Simulation summary

When NaCeSe2 in R-3m is calculated with r²SCAN, the modulus of rigidity (G) is 23 GPa and the Young's modulus E is 56 GPa. We ran r2SCAN+rVV10 on gallium antimonate in Cmmm and found that its net spin moment is 0.00 μB/atom. We ran r²SCAN on Pd6Zn3In in P2_1/m and found that its cell volume per atom is 14.8 Å³/atom. We ran r²SCAN on shandite-type Ni3Sn2S2 in R-3m and found that its modulus of rigidity (G) is 40 GPa and its Young's modulus E is 104 GPa.